{"compound": "MnCo8", "space_group": "I4/mmm", "method": "PET-OMat-S (machine-learned potential)", "compression modulus [GPa]": 155}
{"compound": "spinel Mg₂GeO₄", "method": "MACE-MPA-0 (machine-learned potential)", "compression modulus [GPa]": 155, "experiment": "bulk modulus 179 GPa (spinel, single crystal, 298 K, adiabatic)"}
{"compound": "monoclinic Al₈AuAgNi₂Sr₄", "space_group": "Cm", "method": "MACE-MPA-0 (machine-learned potential)", "compression modulus [GPa]": 53}
{"compound": "tetragonal CuAgSb", "space_group": "I4/mmm", "method": "DFT-PBEsol", "compression modulus [GPa]": 93}
{"compound": "orthorhombic Al₇NiTi₄", "space_group": "Immm", "method": "MACE-MPA-0 (machine-learned potential)", "compression modulus [GPa]": 135}
{"compound": "cubic Zn₂AgSc", "space_group": "F4̄3m", "method": "PET-OMat-S (machine-learned potential)", "compression modulus [GPa]": 83}
{"compound": "rhombohedral TiHf₃S₈", "space_group": "R3̄m", "method": "PET-OMat-S+D3(BJ) (machine-learned potential)", "compression modulus [GPa]": 40}
{"compound": "monoclinic ScYTe₃", "space_group": "P2₁/m", "method": "PET-OMAD-S (machine-learned potential)", "compression modulus [GPa]": 29}
{"compound": "tetragonal AuAg₂NTe₄", "space_group": "P4̄2₁m", "method": "PET-MAD-S 1.6 (machine-learned potential)", "remark": "doubtful: it relaxed to a cell whose proportions differ from the given one's by over 8%", "compression modulus [GPa]": 52}
{"compound": "tetragonal Zn₃CrZr₄", "space_group": "P4/mmm", "method": "DFT-r2SCAN", "compression modulus [GPa]": 118}
{"compound": "Hf6CO2", "space_group": "P-31m", "method": "DFT-PBEsol", "compression modulus [GPa]": 182}
{"compound": "tetragonal Sc₈Te₃S", "space_group": "I4mm", "method": "PET-MAD-S 1.6 (machine-learned potential)", "compression modulus [GPa]": 44}
{"compound": "Y8Ge3Se5", "space_group": "R-3m", "method": "PET-OMat-S (machine-learned potential)", "compression modulus [GPa]": 68}
{"compound": "tetragonal AgPd₂Hf", "space_group": "P4/mmm", "method": "DFT-PBEsol", "compression modulus [GPa]": 167}
{"compound": "monoclinic Ga₂LaAg₃O₆", "space_group": "C2/m", "method": "DFT-HSE06", "compression modulus [GPa]": 124}
{"compound": "rhombohedral Ag₂AuSr", "space_group": "R3m", "method": "DFT (LDA)", "compression modulus [GPa]": 63}
{"compound": "monoclinic AlGa₅P₄As₂", "space_group": "Pm", "method": "PET-OMAD-S (machine-learned potential)", "compression modulus [GPa]": 73}
{"compound": "RuIr2Co", "space_group": "P4/mmm", "method": "DFT-PBEsol", "compression modulus [GPa]": 328}
{"compound": "Rb2NbBr2I4", "space_group": "C2/m", "method": "DFT-PBEsol", "compression modulus [GPa]": 12}
{"compound": "cubic Ba₂NaO₆I", "space_group": "Fm3̄m", "method": "WC", "compression modulus [GPa]": 85}
{"compound": "hexagonal GaNbTiC", "space_group": "P6₃mc", "method": "DFT-PBEsol", "compression modulus [GPa]": 175}
{"compound": "trigonal TiCsO₆I", "space_group": "P312", "method": "SevenNet-l3i5 (machine-learned potential)", "compression modulus [GPa]": 49}
{"compound": "monoclinic GaInAl₂Cu₄O₈", "space_group": "C2/m", "method": "SevenNet-l3i5 (machine-learned potential)", "compression modulus [GPa]": 156}
{"compound": "orthorhombic AuRb₃K₂O₂Te", "space_group": "Pmm2", "method": "DFT-HSE06", "compression modulus [GPa]": 22}